Computed values

SrRuSn2 (space group Cmcm) by r2SCAN -> shear modulus 33 GPa, Young's modulus 85 GPa
Cu3Au-type ScIr$_{3}$ by r2SCAN -> shear modulus 121 GPa, Young's modulus 316 GPa
Hf$_{2}$Ru$_{5}$OsAl$_{4}$ (space group P$\bar{3}$m1) by r2SCAN -> shear modulus 93 GPa, Young's modulus 245 GPa
Y3Ni2C4I (space group Amm2) by r2SCAN -> shear modulus 52 GPa, Young's modulus 131 GPa